First-principles data

## bare (110) facet of InP, etch step *InF + F2(g) → *InF-F + F (on 1 P) (F2 splitting its F-F bond; once the site has reacted with 1 F2), lateral cell area of 1.47 nm²
HSE06-D3(BJ)//r²SCAN+rVV10 results
remark: not checked against measurements; a barrierless path may exist; a higher saddle may lie on the way; a lower path may exist; the saddle covers only a later part of the step; the saddle covers only part of the step
reverse barrier: 0.05 eV

## Si-I, B_{i} defect, charge 0, spin 1/2, about Cs symmetry, nucleus: Si with 1 B at 2.02 Å and 3 Si at 2.35 to 2.38 Å, 2.02 Å from the atom with the most spin
hybrid DFT (HSE06) results
remark: this charge is never the stable one; the isotropic part lacks core polarization
isotropic ²⁹Si hyperfine coupling a: -20.7 MHz
axial ²⁹Si hyperfine coupling b (A∥ = a + 2b): -0.88 MHz

## baddeleyite (ZrO2), C_{i} defect, C1-symmetric defect with net charge +2
RPBE at r²SCAN's lattice results
mean distance from C to 2 O neighbours (for the defect's C): 1.327 Å

## aqueous cleavage of the Ti-N bond of Ti(OOH)(OH)2-NHTi(OH)3 (a cluster model of titanium nitride in peroxide) by HF2⁻, plus 3 explicit H2O, etchant conc. 1 M, route beginning with attachment of the incoming group to the metal
PBE0-D3(BJ)/SMD//B3LYP-D4 results
remark: this method missed its lab check; the change with temperature is unreliable; the metal has fewer neighbors than in many solids, so may react far more easily than its film; the metal may hold too few waters; ωB97M-V's barriers on metals are below measured ones; forms with a further bridge, which can be much lower, were left out
log10 of the Eyring rate per bond in s⁻¹ (80 °C, 1 mol/L of etchant): 7.5

## Mo(CH3)Cl4 adsorbed on Mo(111)
rev-vdW-DF2 results
remark: this method missed its lab check; some starts fell apart, so it may be short-lived
formation energy (against Mo(s), CH4(g), HCl(g) and H2(g)): -6.20 eV

## Cu (Fm-3m, no. 225), O_{i} defect, 108-atom host supercell
DFT (r2SCAN) results
remark: not checked against measurements
site preference energy (by which it's more stable than O off-centre on a vacant Cu site, with any replaced atom going to the bulk): 0.25 eV

## wurtzite-type ZnO with cadmium substituted on 8.33% of the cation sites, relaxed lattice parameters and positions (zero stress), one Zn44Cd4O48 SQS, no configurational averaging
DFT (PBEsol) results
remark: the same calculation in r2SCAN+rVV10 missed its lab check; the gap is narrow, which makes responses unsure
optical permittivity perpendicular to c: 5.68
optical permittivity along c: 5.68

## gaseous GeH2(NiPr2), name: (diisopropylamido)dihydridogermanium
ωB97M-V//ωB97X-D3(BJ) results
remark: not checked against measurements
adiabatic electron affinity: 1.53 eV

## hcp Ru (P63/mmc, no. 194), (10-11)-oriented single crystal, current direction [-12-10], completely diffuse boundary scattering at the surfaces
r²SCAN + a Boltzmann size-effect model results
remark: not checked against measurements
square-wire resistivity at 295 K (5 nm wide): 14.9 μΩ cm
square-wire resistivity at 295 K (10 nm wide): 11.2 μΩ cm
square-wire resistivity at 295 K (20 nm wide): 9.17 μΩ cm

## first transition state in the aqueous cleavage of the Si-O bond of Si(OH)3-OSiH3 (a cluster model of SiO2) by water (helped by F⁻), 3 further explicit waters, etchant at 1 mol/L, associative path; at this point: Si-O forms and H transfer
B3LYP-D4/C-PCM results
Si-O distance (bond to the leaving group): 1.680 Å
magnitude of the imaginary frequency: 144 cm-1
Si-O distance (forming bond): 2.271 Å
angle between the forming bond and the bond to the leaving group: 180 degrees

## a-In–Ga–Zn–O with cation ratio In:Ga:Zn = 1:1:4, Zn atom (bonded to 4 O; 3.84 Å from the defect) at an O vacancy (charge 0; the missing O was bonded to 1 In, 1 Ga and 1 Zn; nearest metals In at 1.9 Å, Zn at 2.0 Å, Ga at 2.0 Å, Zn at 3.2 Å and Zn at 3.3 Å)
DFT (r2SCAN) results
remark: such values missed their lab check; a learned potential made the glass; it may ionize in a larger cell
quadrupole coupling C_Q of ⁶⁷Zn: -29.2 MHz
field-gradient asymmetry η: 0.49

## bare, unpassivated NiSi(010) (space group No. 62, Pnma setting, b shortest), surface Si atom (bonded to 4 Ni and Si, and to Si of the adsorbate; 0.2 Å above the adsorbate-free surface's top heavy atom; one of 2 alike) beside reacted SiF2 (split into FSi (on Ni and Si) and F (on Si)), surface coverage 0.89 nm⁻²
RPBE ΔSCF on r²SCAN+rVV10 geometries results
remark: its lab check passed, but had no case like this; the thin slab distorts; the surface is metastable, as it has a lower form; other products may be lower
core-level Si 2p3/2 binding energy (from the Fermi level, calibrated to one measured line): 99.06 eV
core-level Si 2p3/2 binding-energy shift (relative to the substrate's own line): -0.61 eV